Computed values

crystal	space group	system	method	carbon-13 contact hyperfine coupling [MHz]	anisotropic ¹³C HFC A_aniso (A∥ = A_iso + 2A_aniso) [MHz]	Voronoi spin population of the atom [electrons]
4H-carborundum	-	interstitial tantalum, 4H polytype, charge 0, spin 1/2, about C3v symmetry, nucleus: C with 4 Si at 1.86 to 1.88 Å, 3.72 Å from the atom with the most spin, mean of 3 alike	DD-PBE0 on HSE06 geometries	9.80	0.57	0.006
C	Fd-3m	interstitial C, charge -1, spin 1/2, about C2v symmetry, nucleus: C with 3 C at 1.30 to 1.40 Å, part of the defect, 1.3 Å from the atom with the most spin	DD-PBE0 on HSE06 geometries	-28.6	-2.41	0.007